First-principles data

r2SCAN predicts that BaAu2Bi2 in P21/m has a Bi-site bond distance averaged over the first neighbor shell of 2.929 angstrom. r²SCAN+D3(BJ) gives Bi6S2Te7 in C2/m a Bi-site bond distance averaged over the first neighbor shell of 3.073 angstrom.